DFT results

DFT-r2SCAN gives YZnPO (R-3m, #166) a mean electron mass of 0.87 m_e.

r2SCAN+rVV10 predicts that RbNbS3 (Cmc2_1, #36) has a mean electron mass of 0.98 m_e.

r2SCAN+rVV10 gives MgCd2Br6 (C2/m, #12) a mean electron mass of 0.34 m_e.

r2SCAN+rVV10 predicts that Ba5Ti2As6 (Pbam) has a mean electron mass of 1.20 m_e.

r2SCAN+rVV10 predicts that C13H11CdNO7 (P-1, #2) has a mean electron mass of 9.60 m_e.

r2SCAN+U predicts that UCmO4 (R-3m, #166) has a mean electron mass of 8.30 m_e.

DFT-r2SCAN predicts that Ca2Ti6O11N2 (Cm, #8) has a mean electron mass of 2.50 m_e.

r2SCAN+rVV10 predicts that C14H11NO3 (P2_1, #4) has a mean electron mass of 22.00 m_e.